DFT results

According to DD-r²SCAN, interstitial C in monoclinic HfO2 (P21/c) (net spin 1 μB at charge -3 and 0 μB at charge -4, in a metastable form at charge -4) (remark: one charge is never the lowest (negative U); the same atoms are lower as another defect; the host also self-traps holes; such values missed their lab check) has an emission FWHM at 0 K for hole capture in charge state -4 of 0.44 eV.

At the hybrid DFT (HSE06) level, a Pd-for-Si substitution in 4H-CSi (P63mc) (Si(h) site, total magnetization 0 μ_B (q = +2) and 1 μ_B (q = +1)) (remark: such values missed their lab check) shows an emission linewidth at 0 K for electron capture by the +2 charge state of 0.34 eV.

According to HISS, a Se-for-O substitution in alpha-quartz O2Si (total magnetization (μB): 1 for q = +1, 0 for q = 0) (remark: such values missed their lab check) has an emission linewidth at 0 K for electron capture by the +1 charge state of 0.64 eV and an emission FWHM at 0 K for hole capture in charge state 0 of 0.63 eV.

At the hybrid DFT (HSE06) level, a Re-for-Si substitution in β-N4Si3 (P63/m) (μ_tot(q = -4) = 1 μB, μ_tot(q = -5) = 2 μB, q = -5 in a metastable atomic configuration) (remark: one charge is never the lowest (negative U); an unsure charge correction; one charge would lose its carrier to a band; such values missed their lab check) shows an emission FWHM at 0 K for hole capture in charge state -5 of 0.46 eV.

According to DD-r²SCAN, a Cu-for-Ga substitution in β-Ga2O3 (C2/m) (gallium site having 6 oxygen neighbours, mean distance 2.00 Å, excess of spin-up over spin-down worth 2 μB at charge 0 and 1 μB at charge -1) (remark: the host also self-traps holes; such values missed their lab check) has an emission FWHM at 0 K for hole capture in charge state -1 of 0.54 eV.

According to DD-r²SCAN, a Zn vacancy defect in monoclinic GaInO4Zn (P2/m) (ordered cations, spin moment of 0 μB in the 0 charge state and 1 μB in the -1 charge state, with the 0 state in a metastable geometry) (remark: one charge is never the lowest (negative U); may be a broken-symmetry spin state; such values missed their lab check) has an emission linewidth at 0 K for electron capture by the 0 charge state of 0.46 eV.

According to hybrid DFT (HSE06), a substitutional Bi dopant complexed with a lattice vacancy in diamond-cubic Ge (Fd-3m) (total magnetization (μB): 2 for q = -1, 1 for q = -2) (remark: the spin is unsure; depends on the cell's size; such values missed their lab check) has an emission linewidth at 0 K for electron capture by the -1 charge state of 0.07 eV and an emission FWHM at 0 K for hole capture in charge state -2 of 0.05 eV.

At the DFT (r2SCAN) level, a Pd-for-Ga substitution in wurtzite GaN (total magnetization (μB): 3 for q = 0, 2 for q = -1) (remark: such values missed their lab check) shows an emission FWHM at 0 K for hole capture in charge state -1 of 0.35 eV.

At the DD-r²SCAN level, a substitutional Ag dopant in diamond cubic Si (Fd-3m) (total magnetization (μB): 2 for q = +1, 1 for q = 0) (remark: the spin is unsure; such values missed their lab check) shows an emission linewidth at 0 K for electron capture by the +1 charge state of 0.09 eV and an emission FWHM at 0 K for hole capture in charge state 0 of 0.05 eV.

At the hybrid DFT (HSE06) level, Os on Al's site in α-Al2O3 (R-3c) (net spin 1 μB at charge -4 and 2 μB at charge -5, in a metastable form at charge -4) (remark: one charge is never the lowest (negative U); the same atoms are lower as another defect; a lower electronic state was found; an unsure charge correction; such values missed their lab check) shows an emission FWHM at 0 K for hole capture in charge state -5 of 0.61 eV.

According to HISS, a Rh-for-Zr substitution in baddeleyite (O2Zr) (μ_tot(q = -4) = 1 μB, μ_tot(q = -5) = 0 μB, q = -5 in a metastable atomic configuration) (remark: one charge is never the lowest (negative U); it has rearranged away from the named sites; a lower electronic state was found; one vibration describes it poorly; the host also self-traps holes; such values missed their lab check) has an emission FWHM at 0 K for hole capture in charge state -5 of 0.41 eV.

According to DD-r²SCAN, a W-for-Hf substitution in monoclinic HfO4Zr (Pc) (total magnetization (μB): 1 for q = +1, 2 for q = 0) (remark: the host also self-traps holes; such values missed their lab check) has an emission FWHM at 0 K for hole capture in charge state 0 of 0.55 eV.

According to hybrid DFT (HSE06), a vacancy of O in hexagonal La2O3 (P-3m1) (on the O site with 4 La neighbours at a mean 2.39 Å, net spin 0 μB at charge +2 and 1 μB at charge +1, in a metastable form at charge +1) (remark: the host also self-traps holes; such values missed their lab check) has an emission FWHM at 0 K for hole capture in charge state +1 of 0.44 eV.